When a dangling bond of Si3≡Si• type near the Si(001)/Al₂O₃ interface (0.9 Å into the Si from interface 1, the upper (001) face of Si against Al2O3, total charge 0, reaction: Si-H → bare Si + H in a nearby bond) is calculated with r2SCAN + transition-state theory with a kT/h prefactor (remark: one path at one site in one model; the same calculation in HSE06 missed its lab check), the log10 of the zero-point-corrected forward rate per second (at 125 °C) is -10.2 and the log10 of the zero-point-corrected forward rate per second (at 400 °C) is -0.5.
When indium on the molybdenum site in alpha-MoTe₂ is calculated with r2SCAN+rVV10 (remark: this charge state isn't settled), the Bader charge of the In atom (defect charge +2) is 0.78 e, the Bader charge of the In atom (defect charge 0) is 0.78 e and the Bader charge of the In atom (defect charge -1) is 0.85 e.